Q: What does r2SCAN+rVV10 give for a neutral Co monovacancy (V_{Co}) in Co1 Ga1 Zr4 (#124) (24-atom cell)?
A: The mean density of states in a window of roughly ±0.4 eV centred on EF is 1.204 states/eV per atom.

Task: estimate the GGA-PBEsol result for a neutral Ag monovacancy (V_{Ag}) (site 1 of 2) in Ag6 Bi1 Mg1 (#187) (24-atom cell).
Answer: mean density of states in a window of roughly ±0.4 eV centred on EF 0.338 states/eV per atom

Task: estimate the r2SCAN+rVV10+SOC result for Mn1 P2 Ti6 (#157).
Answer: mean density of states in a window of roughly ±0.4 eV centred on EF 0.959 states/eV per atom

Q: What does HSE give for a neutral Ca-on-Pd antisite (site 2 of 3) in Ca2Pd4InSb3 (P-4m2) (30-atom cell)?
A: The mean density of states in a window of roughly ±0.4 eV centred on EF is 0.359 states/eV per atom.

Task: estimate the HSE result for Sn replacing In (Sn_{In}) in C1 In1 Ti1 V1 (#164) (1 in 8).
Answer: mean density of states in a window of roughly ±0.4 eV centred on EF 0.389 states/eV per atom

Task: estimate the r²SCAN result for Al2 Au8 Zn1 (#2).
Answer: mean density of states in a window of roughly ±0.4 eV centred on EF 0.236 states/eV per atom

Task: estimate the r²SCAN result for PdAl3 (Pnma).
Answer: mean density of states in a window of roughly ±0.4 eV centred on EF 0.263 states/eV per atom

Q: What does GAM give for a neutral Sn monovacancy (V_{Sn}) in Ir2 Sn1 U2 (#127) (30-atom cell)?
A: The mean density of states in a window of roughly ±0.4 eV centred on EF is 2.099 states/eV per atom, the spin polarization P close to the Fermi level is 67.86 %, the net spin magnetic moment per cell is 24.64 μ_B and the maximum spin magnetic moment on a single atom is 2.136 μ_B.